Computed values

With PBEsol at r2SCAN's lattice, we obtain for the Si–vacancy complex (SiAl–VAl) in rhombohedral perovskite LaAlO3 (C1 geometry, q = -2) an average distance between the defect Si atom and 2 neighboring O atoms of 1.755 angstrom. With PBEsol at r2SCAN's lattice, we obtain for the Nb–Si complex (NbHf–SiHf) in baddeleyite-type HfO2 (C1 geometry, q = -1) an average distance between the defect Si atom and 2 neighboring O atoms of 1.725 angstrom.